Calculated properties

Compound, Space group, Method, Result
tetragonal Fe2MgGe2, I4/mmm, PBE, density 6.01 g/cm³; energy above competing phases 128 meV/atom; cohesive energy 3.81 eV/atom; states at Fermi level 0.57 per eV per atom
rhombohedral WMnMg2O6, R3, r²SCAN+U, density 5.89 g/cm³
SrTiTeO6, P312, PBE, density 4.61 g/cm³; energy above competing phases -33 meV/atom; cohesive energy 5.35 eV/atom
monoclinic ZnCs4O3, C2/c, PBE, density 4.74 g/cm³; energy above competing phases -16 meV/atom; cohesive energy 2.84 eV/atom
tetragonal VBa2Si2O8, P4bm, r²SCAN+U, density 4.48 g/cm³; energy above competing phases -11 meV/atom
NH4VCl3, P-3, r²SCAN+rVV10, density 2.35 g/cm³; energy above competing phases -9 meV/atom; cohesive energy 3.63 eV/atom
tetragonal V2AlO4, I4_1/amd, r²SCAN+U, density 4.53 g/cm³; energy above competing phases -46 meV/atom; states at Fermi level 0.12 per eV per atom
orthorhombic magnesium chromate, Cmcm, r2SCAN, density 3.22 g/cm³; energy above competing phases -82 meV/atom; cohesive energy 5.04 eV/atom
Zn3FeS4, P-4m2, r2SCAN, density 4.05 g/cm³; energy above competing phases 20 meV/atom; cohesive energy 3.47 eV/atom
monoclinic Th5Pb2O12, C2/m, r2SCAN, density 9.39 g/cm³; cohesive energy 7.14 eV/atom
orthorhombic Ba2Na2OTe2, Pccm, r²SCAN+rVV10, density 4.38 g/cm³; energy above competing phases 74 meV/atom; cohesive energy 3.92 eV/atom
K3Rh6Ge2Sb4, I4/mmm, PBEsol, density 6.56 g/cm³; states at Fermi level 0.28 per eV per atom